Computed values

Compound; Symmetry; Functional; Result
C11H15ClN4O; P-1; r2SCAN+rVV10; "electric field gradient Vzz at O -16.9 ×10²¹ V/m²; quadrupole asymmetry parameter for oxygen 0.10; absolute value of the nuclear quadrupole coupling constant of oxygen 10.5 MHz; highest ν_NQR(O) 3.14 MHz; electric field gradient Vzz at Cl 34.1 ×10²¹ V/m²; quadrupole asymmetry parameter for chlorine 0.17"
triclinic C4H9NaO7; No. 2; r2SCAN+rVV10; "electric field gradient Vzz at Na -0.44 ×10²¹ V/m²; quadrupole asymmetry parameter for sodium 0.35; absolute value of the nuclear quadrupole coupling constant of sodium 1.12 MHz; highest ν_NQR(Na) 0.571 MHz"
CaFeRh; Imma; r²SCAN; "electric field gradient Vzz at Ca -0.88 ×10²¹ V/m²; quadrupole asymmetry parameter for calcium 0.59; absolute value of the nuclear quadrupole coupling constant of calcium 0.873 MHz; highest ν_NQR(Ca) 0.180 MHz; electric field gradient Vzz at Fe -5.27 ×10²¹ V/m²; quadrupole asymmetry parameter for iron 0.53"
CuMgMn3O8; C2/m; r2SCAN+U; "electric field gradient Vzz at Cu -18.8 ×10²¹ V/m²; quadrupole asymmetry parameter for copper 0.12; absolute value of the nuclear quadrupole coupling constant of copper 100 MHz; highest ν_NQR(Cu) 50.1 MHz; electric field gradient Vzz at Mg -1.77 ×10²¹ V/m²; quadrupole asymmetry parameter for magnesium 0.30"
monoclinic rubidium niobium iodide (RbNbI6); No. 15; r2SCAN+rVV10; "electric field gradient Vzz at Rb 0.23 ×10²¹ V/m²; quadrupole asymmetry parameter for rubidium 0.83; absolute value of the nuclear quadrupole coupling constant of rubidium 0.728 MHz; highest ν_NQR(Rb) 0.403 MHz; electric field gradient Vzz at Nb -1.00 ×10²¹ V/m²; quadrupole asymmetry parameter for niobium 0.97"
triclinic C16H18Cu3N2O18P4; No. 2; r2SCAN+rVV10; "electric field gradient Vzz at N 1.76 ×10²¹ V/m²; quadrupole asymmetry parameter for nitrogen 0.55; absolute value of the nuclear quadrupole coupling constant of nitrogen 0.870 MHz; highest ν_NQR(N) 0.773 MHz"
tetragonal CeCuOS; No. 129; r²SCAN; "electric field gradient Vzz at Cu 0.70 ×10²¹ V/m²; quadrupole asymmetry parameter for copper 0.20; absolute value of the nuclear quadrupole coupling constant of copper 3.70 MHz; highest ν_NQR(Cu) 1.86 MHz; electric field gradient Vzz at O 0.89 ×10²¹ V/m²; quadrupole asymmetry parameter for oxygen 0.50"
monoclinic lead copper bromide (Pb2CuBr5); No. 15; r2SCAN+rVV10; "electric field gradient Vzz at Cu -1.73 ×10²¹ V/m²; quadrupole asymmetry parameter for copper 0.99; absolute value of the nuclear quadrupole coupling constant of copper 9.20 MHz; highest ν_NQR(Cu) 5.31 MHz"
tetragonal zirconium iridium zinc germanide (ZrIr4Zn2Ge); No. 123; r²SCAN; "electric field gradient Vzz at Zr -1.76 ×10²¹ V/m²; quadrupole asymmetry parameter for zirconium 0.00; absolute value of the nuclear quadrupole coupling constant of zirconium 7.50 MHz; highest ν_NQR(Zr) 2.25 MHz; electric field gradient Vzz at Ge -0.58 ×10²¹ V/m²; quadrupole asymmetry parameter for germanium 0.00"
monoclinic BaLaMnSnO6; No. 8; r2SCAN+U; "electric field gradient Vzz at Sn -10.3 ×10²¹ V/m²; quadrupole asymmetry parameter for tin 0.18"
cubic lithium nickel germanide (Li3Ni4Ge4); No. 217; r²SCAN; "electric field gradient Vzz at Li -0.17 ×10²¹ V/m²; quadrupole asymmetry parameter for lithium 0.00; absolute value of the nuclear quadrupole coupling constant of lithium 0.169 MHz; highest ν_NQR(Li) 0.084 MHz; electric field gradient Vzz at Ni -3.20 ×10²¹ V/m²; quadrupole asymmetry parameter for nickel 0.00"
trigonal potassium calcium holmium bromide (KCaHoBr6); No. 163; r2SCAN+rVV10; "electric field gradient Vzz at K 0.034 ×10²¹ V/m²; quadrupole asymmetry parameter for potassium 0.00; absolute value of the nuclear quadrupole coupling constant of potassium 0.050 MHz; highest ν_NQR(K) 0.025 MHz; electric field gradient Vzz at Ca 0.23 ×10²¹ V/m²; quadrupole asymmetry parameter for calcium 0.00"